Sc₄PdAu₂Ga (R-3m); HSE06; average DOS within approximately ±0.2 eV of the Fermi level 0.500 states/eV per atom